Ga$_2$InTlBa (I$\bar{4}$m2, #119) / PBEsol / formation energy -0.39 eV per atom
Ag2ZnTeI2 (P3m1) / r2SCAN / net magnetic moment 0.00 μB per atom
orthorhombic perovskite PbBaO$_3$ / r2SCAN / net magnetic moment 0.00 μB per atom
YBr$_3$ (R$\bar{3}$, #148) / HSE06 / calculated least direct gap 5.22 eV
GaV$_3$Nb$_2$ (R$\bar{3}$m, #166) / r2SCAN, from the Fermi surface / mean plasma frequency 2.39 eV
MgCuRbSe$_2$ (I$\bar{4}$m2, #119) / HSE06 / calculated band gap 2.45 eV
wurtzite-derived beta-GaCuO$_2$ / r2SCAN / density-of-states mass of the electrons 0.88 mₑ / electron mass in the lightest direction 0.44 mₑ / electron mass in the heaviest direction 1.21 mₑ / electrons' distance to the next band at their edge 3.55 eV / density-of-states mass of the holes 19.51 mₑ / hole mass in the lightest direction 11.39 mₑ
Cs2AgInCl6 double perovskite (Fm-3m) / HSE06 / calculated band gap 2.59 eV
rutile ZnF$_2$ (P4$_2$/mnm, #136) / HSE06 / calculated band gap 6.16 eV [experiment: band gap = 7.0 eV]
TlIO$_3$ (R3m, #160) / G₀W₀@r2SCAN (with r2SCAN's spin-orbit coupling added) / calculated least direct gap by G0W0 with spin-orbit coupling 4.15 eV / calculated excess of the least direct gap over the band gap by G0W0 with spin-orbit coupling 0.00 eV
Na$_2$B$_2$Se$_7$ (C2/c, #15) / r2SCAN+rVV10 / static dielectric constant 10.6
AgKO$_2$ (Cmcm, #63) / HSE06 / calculated least direct gap 3.08 eV
GaCaSrSbO$_6$ (R3, #146) / r2SCAN / mean electron effective mass 0.39 electron masses
KCl$_3$ (P2$_1$/c, #14) / r2SCAN+rVV10 / net magnetic moment 0.00 μB per atom
ThTe$_2$I$_2$ (C2/m, #12) / r2SCAN+D4 / net magnetic moment 0.00 μB per atom
Re$_2$W$_3$B$_4$C$_3$ (P3m1, #156) / time-dependent r2SCAN / main peak of electron energy loss by TDDFT 27.7 eV